Task: estimate the r2SCAN result for Sc15W16MoN48 (P1).
Answer: largest atomic magnetic moment 1.33 μ_B, saturation magnetization 0.00 T and lowest energy among non-FM spin configurations, referenced to FM -3 meV per magnetic atom

Task: estimate the HSE06 result for BiCu$_4$O$_{32}$Rh$_3$S$_8$ (C2/m, #12).
Answer: average volume per atom 14 A^3/atom

Task: estimate the r2SCAN+rVV10 result for Nd$_5$AlSe$_4$ (neodymium aluminum selenide) (I4/m, #87).
Answer: formation energy per atom -1.8 eV/atom

Q: What does r2SCAN, from the Fermi surface give for Zr$_2$CuAl$_5$ intermetallic (I4/mmm, #139)?
A: The ⟨ω$_p$⟩ is 4.44 eV.

Task: estimate the r2SCAN result for Sr$_2$BiVO$_6$ (strontium bismuth vanadium oxide) (Cmc2$_1$, #36).
Answer: shear modulus G 26 GPa and Young's modulus of elasticity 68 GPa

Q: What does r2SCAN give for the (211) face of spinel CoO$_4$Rh$_2$ (remark: may be polar)?
A: The specific surface energy is 1.7 J/m².

Q: What does r2SCAN give for Al$_2$GeO$_5$ (Pnnm, #58)?
A: The net spin moment is 0.0 μ_B/atom.

Q: What does r2SCAN give for GdBi intermetallic (Fm$\bar{3}$m, #225)?
A: The density is 9.36 g cm⁻³, the decomposition energy (negative if stable) is -208 meV/atom, the atomization energy per atom is 4.24 eV/atom and the DOS at the Fermi level is 0.11 per eV per atom.